Computed values

As measured, SnS2 (P-3m1) has an ionisation energy of 6.54 eV. When a 2D sheet of SnS$_2$ (space group No. 166) (1 layer) is calculated with rVV10, the ionization potential is 6.9 eV.

We ran SCAN on a 2D sheet of Sn$_3$Se$_2$S$_4$ (space group No. 2) (2 layers) and found that its ionization potential is 6.8 eV.

We ran HSE06 on the (010) surface plane of Cu$_2$SnTe$_3$ (space group No. 44) (6.4 Å film) and found that its ionization potential is 5.2 eV.

When the (100) surface of BaMgBiH (space group P4/nmm) (9.4 Å film) is calculated with HSE06, the ionization potential is 3.6 eV.

When a 2D sheet of ordered W$_{0.75}$Mo$_{0.25}$STe (space group No. 8) (1 layer) is calculated with HISS, the ionization potential is 5.5 eV.

We ran PBEsol on the (100) surface plane of La$_2$SbTe$_3$ (space group No. 129) (8.8 Å film) and found that its ionization potential is 4.6 eV.

We ran r2SCAN+D4 on a sheet of USb2O6 (space group C2/m) (1 layer) and found that its ionization potential is 6.6 eV.

We ran optPBE-vdW on a 2D sheet of YClBr$_2$ (space group No. 12) (3 layers) and found that its ionization potential is 7.6 eV.